CHGNet 0.3.0 (machine-learned potential) gives lead telluride in P6_3/mmc ((0001) biaxial strain, ε = -4.5%) a lowest q = 0 optical phonon frequency ν_opt (minus sign if imaginary) of 23.04 cm^-1.